Computed values

## antiparallel two-layer stack with SnS$_2$ below, MgCl$_2$ above and atomic planes ordered AbC AcB from the bottom up, stacking order: bottom → top, anions: uppercase, in-plane lattices: strained to match
r2SCAN+rVV10 results
remark: not checked against measurements
vdW gap d$_{vdW}$ (atomic plane to atomic plane): 3.149 Å
Δφ (electrostatic potential in vacuum, above minus below): 81.3 mV
frequency of the shearing vibration between rigid layers: 18.5 cm-1
rigid-layer breathing mode frequency: 37.2 cm-1
net number of electrons transferred per unit area from the lower layer to the upper layer: -2.31 ×10¹² cm⁻²

## NHNH_ad → 2 NH_ad on Ir(100)
harmonic transition-state theory on optB88-vdW//rev-vdW-DF2 results
remark: the same calculation in rev-vdW-DF2 missed its lab check on barriers
log10 k$_{fwd}$ (s⁻¹) at 200 °C: 8.8
log10 k$_{fwd}$ (s⁻¹) at 300 °C: 9.7
log10 k$_{fwd}$ (s⁻¹) at 400 °C: 10.2
common logarithm of the rate constant of the back reaction in s⁻¹ per site, at 300 °C and unit coverages: 3.7
common logarithm of the reaction probability per molecule striking the surface from the gas at 300 °C: 0.0